DFT results

ordered MnSe1.5S0.5 in #6, 600 K / r2SCAN+rVV10 / median free path ℓ of the phonons that carry heat 24 nm / median group speed of heat-conducting phonon modes 2.3 km/s / κ-weighted median phonon relaxation time 8.8 ps
Na8TiAs4 in Fd-3m, at 300 K / DFT-r2SCAN / median free path ℓ of the phonons that carry heat 22 nm / median group speed of heat-conducting phonon modes 2.2 km/s / κ-weighted median phonon relaxation time 7.2 ps
half-Heusler TiRhBi, 600 K / DFT-r2SCAN / median free path ℓ of the phonons that carry heat 38 nm / median group speed of heat-conducting phonon modes 2.1 km/s / κ-weighted median phonon relaxation time 16 ps
MgInAlO4 in #91, 300 K / DFT-r2SCAN / median free path ℓ of the phonons that carry heat 120 nm / median group speed of heat-conducting phonon modes 4.1 km/s / κ-weighted median phonon relaxation time 26 ps
AlOF in Pnma, at 300 K / DFT-r2SCAN / median free path ℓ of the phonons that carry heat 20 nm / median group speed of heat-conducting phonon modes 4.0 km/s / κ-weighted median phonon relaxation time 4.9 ps
Co2O(PO4) in #15, 600 K / r2SCAN+U / median free path ℓ of the phonons that carry heat 7.2 nm / median group speed of heat-conducting phonon modes 3.5 km/s / κ-weighted median phonon relaxation time 2.3 ps
Nb2FeNiSn2 in #122, 300 K / DFT-r2SCAN / median free path ℓ of the phonons that carry heat 61 nm / median group speed of heat-conducting phonon modes 2.9 km/s / κ-weighted median phonon relaxation time 17 ps
MoRu3 in #187, 600 K / DFT-r2SCAN / median free path ℓ of the phonons that carry heat 12 nm / median group speed of heat-conducting phonon modes 2.1 km/s / κ-weighted median phonon relaxation time 6.0 ps
monoclinic CrI3, 600 K / r2SCAN+U+rVV10 / median free path ℓ of the phonons that carry heat 13 nm / median group speed of heat-conducting phonon modes 1.5 km/s / κ-weighted median phonon relaxation time 7.9 ps
Ca2Pt3O8 in R-3m, at 600 K / DFT-r2SCAN / median free path ℓ of the phonons that carry heat 47 nm / median group speed of heat-conducting phonon modes 2.8 km/s / κ-weighted median phonon relaxation time 15 ps
α-LiSiON, 600 K / DFT-r2SCAN / median free path ℓ of the phonons that carry heat 23 nm / median group speed of heat-conducting phonon modes 5.0 km/s / κ-weighted median phonon relaxation time 4.2 ps
MnInAlTe4 in I-4, at 300 K / r2SCAN+rVV10 / median free path ℓ of the phonons that carry heat 82 nm / median group speed of heat-conducting phonon modes 1.6 km/s / κ-weighted median phonon relaxation time 47 ps
La4N2Te2S in C2/m, at 300 K / r2SCAN+rVV10 / median free path ℓ of the phonons that carry heat 19 nm / median group speed of heat-conducting phonon modes 2.0 km/s / κ-weighted median phonon relaxation time 11 ps
Ti3SeCl7 in #143, 300 K / r2SCAN+U+rVV10 / median free path ℓ of the phonons that carry heat 27 nm / median group speed of heat-conducting phonon modes 2.3 km/s / κ-weighted median phonon relaxation time 11 ps
Ca2MoN3 in #2, 300 K / DFT-r2SCAN / median free path ℓ of the phonons that carry heat 18 nm / median group speed of heat-conducting phonon modes 3.3 km/s / κ-weighted median phonon relaxation time 4.8 ps
BaBiO2I in Cmcm, at 600 K / DFT-r2SCAN / median free path ℓ of the phonons that carry heat 8.3 nm / median group speed of heat-conducting phonon modes 1.6 km/s / κ-weighted median phonon relaxation time 5.5 ps
LuCuS2 in #156, 300 K / DFT-r2SCAN / median free path ℓ of the phonons that carry heat 74 nm / median group speed of heat-conducting phonon modes 2.2 km/s / κ-weighted median phonon relaxation time 28 ps
Na6MnS4 in P63mc, at 300 K / DFT-r2SCAN / median free path ℓ of the phonons that carry heat 16 nm / median group speed of heat-conducting phonon modes 2.4 km/s / κ-weighted median phonon relaxation time 6.4 ps
verbeekite (PdSe2), 300 K / DFT-r2SCAN / median free path ℓ of the phonons that carry heat 48 nm / median group speed of heat-conducting phonon modes 1.9 km/s / κ-weighted median phonon relaxation time 24 ps
La3CrWO6S3 in #176, 300 K / DFT-r2SCAN / median free path ℓ of the phonons that carry heat 21 nm / median group speed of heat-conducting phonon modes 2.6 km/s / κ-weighted median phonon relaxation time 7.9 ps
MgV4O10 in #38, 300 K / r2SCAN+U / median free path ℓ of the phonons that carry heat 7.7 nm / median group speed of heat-conducting phonon modes 3.1 km/s / κ-weighted median phonon relaxation time 3.0 ps
Er2O2S in #164, 300 K / DFT-r2SCAN / median free path ℓ of the phonons that carry heat 59 nm / median group speed of heat-conducting phonon modes 2.6 km/s / κ-weighted median phonon relaxation time 23 ps
RbFeS2 in #15, 300 K / r2SCAN+rVV10 / median free path ℓ of the phonons that carry heat 7.2 nm / median group speed of heat-conducting phonon modes 2.1 km/s / κ-weighted median phonon relaxation time 3.7 ps
A15 Mo3Al, 300 K / DFT-r2SCAN / median free path ℓ of the phonons that carry heat 150 nm / median group speed of heat-conducting phonon modes 3.6 km/s / κ-weighted median phonon relaxation time 44 ps